crystal, symmetry, case, method, remark, result
monoclinic ZrHf₅N₆, No. 10, "C replacing N (site 1 of 4), 8.33% C", DFT (PBEsol), -, average DOS within approximately ±0.4 eV of the Fermi level 0.283 states/eV per atom
In, -, "(100)-cut slab, about 8 Å thick", DFT-LDA, doubtful, average DOS within approximately ±0.2 eV of the Fermi level 0.374 states/eV per atom
tetragonal AlNaSi, No. 129, "(1 0 0) face, 12.3 Å film", PBE+D3(BJ), -, WF 3.53 eV
rhombohedral Zn₂PBr, No. 160, "S replacing P, under +1% of biaxial strain in the (0001) plane (on the ordered crystal's own axes), 1 in 7", DFT (PBE), -, calculated largest energy gap near the Fermi level 0.339 eV; calculated energy of the lowest unoccupied state relative to the highest occupied state 0.000 eV
monoclinic CSi₂, No. 12, -, DFT-LDA, doubtful: it includes the strain energy of another functional's geometry, E_f 0.22 eV/atom
orthorhombic BeIBr, No. 46, -, PBE+D3(BJ), -, calculated band gap 4.46 eV
monoclinic PdCo₃Ge₄, No. 12, -, MACE-MPA-0 (machine-learned potential), -, E_f -0.23 eV/atom
hexagonal TaTiSi₂, No. 187, "Hf replacing Ta, 1 in 9", r2SCAN+SOC, -, average DOS within approximately ±0.4 eV of the Fermi level 0.458 states/eV per atom